Computed values

| compound | theory | remark | E_m of the S–vacancy complex on Au sites [eV] | migration barrier of the S interstitial or interstitialcy [eV] |
|---|---|---|---|---|
| bulk diffusion of S in fcc Au | RPBE | the same calculation in r2SCAN missed its lab check | 0.40 | 0.32 |